First-principles data

orthorhombic La2TeSeCl2 (Pmm2, #25)
functional: r2SCAN+D3(BJ)
volume: 34.9 Å3/atom